Computed values

Task: estimate the rev-vdW-DF2 result for the reaction HCOOH* → CHOH* + O* on Rh(111) precovered with 1.9 (Cp) per nm² (1.57 nm² cell).
Answer: d_TS(O-C), breaking bond 2.04 Å, ν‡ (magnitude of the imaginary frequency, fixed slab) 367 cm-1, Bader charge on the adsorbate in the transition state (net) -0.63 e and zero-point energy contribution to the forward activation barrier -0.03 eV

Q: What does rev-vdW-DF2 give for HCOOH* → CHOH* + O* on acac-precovered Ru(10-15) (1.8 acac/nm²) (1.69 nm² cell, acac: acetylacetonate) (remark: the barrier may be far too high, as the path may not begin at the reactant's lowest pose; the barrier may be too low, as DFT didn't follow the whole path)?
A: The d_TS(O-C), breaking bond is 1.92 Å, the ν‡ (magnitude of the imaginary frequency, fixed slab) is 227 cm-1, the Bader charge on the adsorbate in the transition state (net) is -0.58 e and the zero-point energy contribution to the forward activation barrier is -0.03 eV.